Bi1 Cl4 Rb1 (C2/c)
functional: r2SCAN+rVV10
density ρ: 3.54 g/cm³

B4 Co11 Tm3 (P6/mmm)
functional: r²SCAN
density ρ: 9.59 g/cm³

Bi1 Ce1 O1 S2 (P4/nmm)
functional: r2SCAN+rVV10
density ρ: 6.57 g/cm³

Na2VO(P2O7) (P4bm)
functional: r2SCAN+U
density ρ: 2.87 g/cm³

Sr2CoScO6 (C2/m)
functional: r2SCAN+U
density ρ: 5.23 g/cm³

Ga1 Si3 Sr2 (Pmm2)
functional: r²SCAN
density ρ: 3.92 g/cm³

Ba2 Ca1 Ir3 O12 (C2/m)
functional: r²SCAN
density ρ: 7.16 g/cm³

C₃H₉Cl₂CuNO₂ (P2₁/c)
functional: r2SCAN+rVV10
density ρ: 1.99 g/cm³

Au3 In1 Sb1 (Cmcm)
functional: r²SCAN
density ρ: 11.6 g/cm³

Al1 Fe1 Gd3 S7 (P6₃)
functional: r²SCAN
density ρ: 5.16 g/cm³

Ga2 Y1 Zn5 (Immm)
functional: r²SCAN
density ρ: 6.82 g/cm³

Ca2 F8 Sr1 Zn1 (P2/m)
functional: r²SCAN
remark: elastically unstable
density ρ: 3.98 g/cm³

Ag1 La2 Sn4 Zn3 (P4̄m2)
functional: r²SCAN
density ρ: 7.37 g/cm³

LaPt2Ge2 (P4/nmm)
functional: r²SCAN
density ρ: 11.5 g/cm³

Ca1 Co1 F4 (I4₁/a)
functional: r2SCAN+U
remark: elastically unstable
density ρ: 3.87 g/cm³

Ba2 La1 Pt4 Sn3 (P4̄m2)
functional: r²SCAN
density ρ: 10 g/cm³